{"formula": "intergranular diffusion of Be along the Σ5 (210)[001] symmetrical tilt boundary in fcc Rh", "xc": "r2SCAN meta-GGA", "remark": "this method missed its lab check", "E_segr vs the solute in its ground-state site in bulk Rh (<0 = bound) [eV]": -1.17}